DFT results

r2SCAN+rVV10 run on amorphous SiO2 with 4.1 OH per nm², etch step (*O)2SiF2 + CH3F(g) → (*O)SiF3 + *OCH3 (CH3F breaking the Si-O back bond; once the site has reacted with 1 HF), at the Si that starts bonded to F at 1.57, F at 1.58, O at 1.60 and O at 1.61 Å, whose 1.61 Å bond breaks, 1.45 nm² cell (remark: one patch of a glass that a learned potential made; one site of one small amorphous model; the surface is metastable, as it has a lower form; charges from the smooth valence density) finished: partial charge (Bader) on the reacting silicon at the transition state = 3.29 e, partial charge (Bader) on the reacting oxygen at the transition state = -1.51 e, partial charge (Bader) on the reacting carbon at the transition state = 0.06 e, partial charge (Bader) on the reacting fluorine at the transition state = -0.77 e
r2SCAN+rVV10 run on amorphous Si3N4 with 4.3 NH2 and 4.3 NH per nm², reaction CHO2* + H2 → HCOOH + H* at a full inhibitor layer of HCOOH (bound by HCOOH + NH2* → CHO2* + NH3; 4.3 per nm²), 1.16 nm² cell (remark: one patch of a glass that a learned potential made; the slab has a lower form) finished: Bader net atomic charge of the reacting Si at the saddle point = 3.19 e
r2SCAN+rVV10 run on bare TiN(100), reaction SiH4 → SiH3* + H* (dissociative adsorption), 1.16 nm² cell (remark: its electronic state is in doubt) finished: Bader net atomic charge on the reacting Si atom, transition state = 1.65 e, Bader net atomic charge on the reacting H atom, transition state = -0.48 e
r2SCAN+rVV10 run on clean (001) surface of C54-type TiSi2, reaction Ru(chd)(CO)3 → Ru(chd)(CO)2* + CO* (with further changes of bonds; Ru(chd)(CO)3 = tricarbonyl(1,3-cyclohexadiene)ruthenium), 1.57 nm² of surface per supercell (remark: other bonds change too; the slab has a lower form) finished: Bader net atomic charge of the reacting Si at the saddle point = 0.38 e, Bader net atomic charge of the reacting Ru at the saddle point = 0.45 e, Bader net atomic charge of the reacting C at the saddle point = -0.15 e
r2SCAN+rVV10 run on bare Au(111), reaction SiMe3(NMe2) → SiMe3* + NMe2* (dissociative adsorption), 1.16 nm² cell finished: Bader net atomic charge on the reacting Si atom, transition state = 2.60 e, Bader net atomic charge on the reacting N atom, transition state = -1.00 e
r2SCAN+rVV10 run on otherwise H-passivated 4H-SiC(0001), reaction CH3* → CH2* + H* (decomposition of an adsorbed fragment; the group's H moves to a surface Si atom that is two bonds from its site) at two neighbouring top atoms (Si-CH3 and bare Si), slab model with a 0.98 nm² lateral cell finished: Bader net atomic charge on the reacting Si atom, transition state = 2.55 e, Bader net atomic charge on the reacting C atom, transition state = -0.85 e, Bader net atomic charge on the reacting H atom, transition state = -0.37 e
r2SCAN+rVV10 run on hydroxylated monoclinic ZrO2(-111), with 4.5 bridging OH per nm², reaction O-[C4H12NSi]* + MoO2Cl2 → O-MoOCl2(O[C4H12NSi])* at a full inhibitor layer of bis(dimethylamino)dimethylsilane (bound by SiMe2(NMe2)2 + H* → SiC4H12N* + C2H7N; 2.3 per nm²), 1.33 nm² cell (remark: the reference layer relaxed to a lower form) finished: Bader net atomic charge of the reacting Si at the saddle point = 3.08 e, Bader net atomic charge of the reacting Mo at the saddle point = 2.61 e
r2SCAN+rVV10 run on AlN(0001) surface terminated by NH2 on three quarters of the top Al and by NH3 on the remaining quarter, reaction N-H* + SiMe2(NMe2)2 → N-SiMe2(NMe2)* + HNMe2 (SiMe2(NMe2)2 = bis(dimethylamino)dimethylsilane), 1.00 nm² of surface per supercell (remark: the polar slab has an unscreened field) finished: Bader net atomic charge of the reacting Si at the saddle point = 2.94 e